1. tetragonal Ni-Au compound NiAu3 in P4/mmm, (110) surface plane, 10.2 Å film: HSE06 density of states N(E) averaged over approximately EF ± 0.2 eV 0.287 states/eV per atom
2. Ba-Ca-Mg compound BaCa2Mg, (110) slab, about 12 Å thick (on the ordered crystal's own axes): HSE06 density of states N(E) averaged over approximately EF ± 0.2 eV 1.022 states/eV per atom
3. tetragonal scandium manganese germanide (Sc2MnGe2) in P4/mbm: HISS (remark: not the ground state) density of states N(E) averaged over approximately EF ± 0.2 eV 0.346 states/eV per atom, spin polarization around the Fermi energy -12.53 %, highest spin moment of any atom 4.375 Bohr magnetons
4. hexagonal La-Sc-Cu compound LaScCu4 in P6/mmm, (10-10) surface plane, 3.7 Å film: PBEsol (remark: doubtful) density of states N(E) averaged over approximately EF ± 0.2 eV 0.962 states/eV per atom
5. tetragonal Ca-Ag-Zn compound Ca5Ag4Zn in P4/mmm, (101) surface plane, 7.2 Å film: BEEF-vdW density of states N(E) averaged over approximately EF ± 0.2 eV 0.658 states/eV per atom
6. tetragonal scandium aluminum germanide (ScAlGe) in P4/nmm, (100) surface plane, 11.6 Å film: HSE06 density of states N(E) averaged over approximately EF ± 0.2 eV 0.442 states/eV per atom
7. tetragonal Ca-Cu-Zn compound CaCu4Zn4 in I4/m, (101) surface plane, 7.6 Å film: PBEsol+D3(BJ) (remark: doubtful) density of states N(E) averaged over approximately EF ± 0.2 eV 0.432 states/eV per atom
8. tetragonal Ti-Ir-Ga compound TiIr2Ga in I4/mmm, (100) surface plane, 4.1 Å film: HSE06 density of states N(E) averaged over approximately EF ± 0.2 eV 0.250 states/eV per atom
9. tetragonal Ti-Ta-Nb-Ru compound TiTaNbRu3 in P4mm, (110) surface plane, 8.6 Å film: HSE06 (remark: doubtful) density of states N(E) averaged over approximately EF ± 0.2 eV 0.646 states/eV per atom
10. tetragonal zirconium gold germanide (ZrAuGe2) in P4/nmm, (101) surface plane, 14.4 Å film: r2SCAN (remark: doubtful) density of states N(E) averaged over approximately EF ± 0.2 eV 0.424 states/eV per atom
11. Co2PtNi8 in C2/m, (100) surface, 18.4 Å film: PBEsol density of states N(E) averaged over approximately EF ± 0.2 eV 1.308 states/eV per atom, spin polarization around the Fermi energy -73.85 %, highest spin moment of any atom 2.043 Bohr magnetons
12. orthorhombic Mg-Au-In compound Mg3Au2In in Pmc21, (110) surface plane, 7.9 Å film: HSE06 (remark: doubtful) density of states N(E) averaged over approximately EF ± 0.2 eV 0.315 states/eV per atom